DFT results

LiAl2PS2 [I-4m2] | first-order quasi-harmonic phonons in HSE06 (with r²SCAN's k-mesh correction) | HSE06 maximum directional coefficient of thermal expansion at 300 K: 14.2 ppm/K
chalcopyrite magnesium silicon arsenide | first-order quasi-harmonic phonons in HSE06 (with r²SCAN's k-mesh correction) | HSE06 maximum directional coefficient of thermal expansion at 300 K: 8.8 ppm/K
trigonal CaAs2O6 [P-31m] | first-order quasi-harmonic phonons in HSE06 (with r²SCAN's k-mesh correction) | HSE06 maximum directional coefficient of thermal expansion at 300 K: 8.9 ppm/K